Computed values

AgGaGeSe4 (I-4), cell parameters taken from AgGaSiSe4 / r²SCAN / low-frequency dielectric constant 10.2
SrLaLiSSe2 (Cmcm) / GGA-PBEsol / low-frequency dielectric constant 15.1